According to r²SCAN, a Cd atom occupying a Mg lattice site in YbMgSi in #62 (substituted fraction x = 1/8) has a ⟨d⟩ from the doped site to its 4 NNs of 2.791 angstrom and a relative change in mean atomic volume of -0.183 %.
At the r²SCAN level, a Sb atom occupying an Ag lattice site (site 2 of 2) in AuAg2GeSe4 in #82 (substituted fraction x = 1/8) shows a ⟨d⟩ from the doped site to its 4 NNs of 2.772 angstrom and a relative change in mean atomic volume of 0.898 %.
According to r²SCAN, a Fe atom occupying a Ga lattice site in TlSe-type InGaTe2 in #140 (substituted fraction x = 1/8) (remark: doubtful: a reported test of magnetic order or of stability may not show what is said of it) has a ⟨d⟩ from the doped site to its 4 NNs of 2.620 angstrom.
According to r²SCAN, Ba substituting for Lu (site 2 of 3) in La2YLu3O9 in P3m1 (1 in 9) (remark: doubtful: the result may have an error that comes from the set-up or the analysis) has a ⟨d⟩ from the doped site to its 4 NNs of 2.578 angstrom.
At the r²SCAN level, Re substituting for Si in SiO2 in P6322 (1 in 12) (remark: doubtful: the cell's symmetry or starting geometry may have kept it from a lower structure) shows a ⟨d⟩ from the doped site to its 4 NNs of 1.895 angstrom.
At the GGA-PBEsol level, a Li atom occupying a Mn lattice site in CsMnAs in #129 (substituted fraction x = 1/8) shows a ⟨d⟩ from the doped site to its 4 NNs of 2.519 angstrom.
According to r²SCAN, a Hg atom occupying a Zn lattice site (site 1 of 3) in Sr2PdAg3Zn4 in #115 (doped with 25% mercury) (remark: doubtful: a reported test of magnetic order or of stability may not show what is said of it) has a ⟨d⟩ from the doped site to its 4 NNs of 2.762 angstrom.
According to r²SCAN, a Mg atom occupying an Au lattice site in Au3NbTe4 in #215 (substituted fraction x = 1/12) has a ⟨d⟩ from the doped site to its 4 NNs of 2.752 angstrom and a relative change in mean atomic volume of 1.419 %.
At the HSE level, a Re atom occupying a Li lattice site in Li2O in #225 (doped with 2.5% rhenium) (remark: doubtful: the result may have an error that comes from the set-up or the analysis) shows a ⟨d⟩ from the doped site to its 4 NNs of 2.191 angstrom.
At the HSE level, an Au atom occupying a Si lattice site (site 3 of 3) in HP2-SiS2 (substituted fraction x = 1/12) (remark: doubtful: a label or description may not fit the structure that was computed) shows a ⟨d⟩ from the doped site to its 4 NNs of 2.815 angstrom.
At the r²SCAN level, a Na atom occupying an Ag lattice site in Ag3VTe4 in #215 (substituted fraction x = 1/12) shows a ⟨d⟩ from the doped site to its 4 NNs of 2.942 angstrom and a relative change in mean atomic volume of 3.675 %.
According to r²SCAN, Se substituting for Mg in Mg2C in Fm-3m (1 in 32) (remark: doubtful: a label or description may not fit the structure that was computed) has a ⟨d⟩ from the doped site to its 4 NNs of 2.358 angstrom.
At the r²SCAN level, a Hf atom occupying an Ag lattice site (4-fold site) in Ag6SiSO8 in #141 (substituted fraction x = 1/12) shows a ⟨d⟩ from the doped site to its 4 NNs of 2.096 angstrom and a relative change in mean atomic volume of 5.800 %.
According to r²SCAN, a Co atom occupying a Cu lattice site in CuInTe2 in #122 (substituted fraction x = 1/8) has a ⟨d⟩ from the doped site to its 4 NNs of 2.570 angstrom and a relative change in mean atomic volume of 0.498 %.
According to r²SCAN, a Zn atom occupying a Cu lattice site in La2Cu2O5 in #55 (substituted fraction x = 1/8) (remark: doubtful: the result may have an error that comes from the set-up or the analysis) has a ⟨d⟩ from the doped site to its 4 NNs of 1.991 angstrom.
According to r²SCAN, a Co atom occupying a Cu lattice site in stannite Cu2ZnGeS4 (substituted fraction x = 1/10) (remark: doubtful: the run may have ended in a false, metastable or unconverged electronic or spin state) has a ⟨d⟩ from the doped site to its 4 NNs of 2.254 angstrom.
According to HSE, a Hf atom occupying a Cu lattice site in MgCu2SiS4 in #31 (substituted fraction x = 1/8) has a ⟨d⟩ from the doped site to its 4 NNs of 2.479 angstrom and a relative change in mean atomic volume of 0.996 %.
At the r²SCAN level, an As atom occupying a N lattice site (next to 1 Ge, 1 Hf and 2 Si) in HfGe3Si2N8 in #12 (substituted fraction x = 1/16) (remark: doubtful: the result may have an error that comes from the set-up or the analysis) shows a ⟨d⟩ from the doped site to its 4 NNs of 2.415 angstrom.
According to r²SCAN, a Bi atom occupying a Te lattice site in AgInTe2 in #122 (substituted fraction x = 1/16) has a ⟨d⟩ from the doped site to its 4 NNs of 2.898 angstrom and a relative change in mean atomic volume of 0.328 %.
According to r²SCAN, an In atom occupying a Cu lattice site (site 2 of 2) in SrCaCu2F8 in #82 (substituted fraction x = 1/8) has a ⟨d⟩ from the doped site to its 4 NNs of 2.027 angstrom and a relative change in mean atomic volume of 0.214 %.
At the r²SCAN level, a Sn atom occupying a Ga lattice site (site 1 of 3) in Ga3Al5N7As in #8 (substituted fraction x = 1/6) (remark: doubtful: the result may have an error that comes from the set-up or the analysis) shows a ⟨d⟩ from the doped site to its 4 NNs of 2.350 angstrom.
At the r²SCAN level, a C atom occupying a N lattice site (site 1 of 8) in W5Cr3N8 in #156 (doped with 12.5% carbon) (remark: doubtful: the cells may differ in a second way, such as a distortion that only some of them made, so their differences needn't come from the stated change) shows a ⟨d⟩ from the doped site to its 4 NNs of 2.152 angstrom and a relative change in mean atomic volume of -1.018 %.
At the r²SCAN level, a N atom occupying an As lattice site (site 3 of 6) in GaBAs2 in #156 (substituted fraction x = 1/24) (remark: doubtful: the result may have an error that comes from the set-up or the analysis) shows a ⟨d⟩ from the doped site to its 4 NNs of 1.897 angstrom.
According to r2SCAN+D3(BJ), a Si atom occupying a P lattice site in CuP2O4H4 in #14 (doped with 25% silicon) has a ⟨d⟩ from the doped site to its 4 NNs of 1.558 angstrom.